First-principles data

V substituting for Cr (site 2 of 4) in Ta3WCr8 (space group P3m1) (1 in 24) was studied in HISS, where its electronic density of states near the Fermi level (within about 0.4 eV) equals 0.522 states/eV per atom.
Within r2SCAN+D3(BJ)-ATM+SOC, a substitutional vanadium impurity at the Hf site in Hf4SiP (space group P4/mcc, tetragonal) (sublattice concentration 1/16) is found to have an electronic density of states near the Fermi level (within about 0.4 eV) of 0.422 states/eV per atom.
Within HSE06 hybrid DFT, a neutral Ge-on-Pd antisite (10-fold site) in Ca2Pd6Ge3 (space group P31m) (33-atom cell) is found to have an electronic density of states near the Fermi level (within about 0.4 eV) of 0.381 states/eV per atom.
SrGaSi (space group P-6m2, hexagonal) was studied in DFT (PBEsol), where its electronic density of states near the Fermi level (within about 0.4 eV) equals 0.363 states/eV per atom.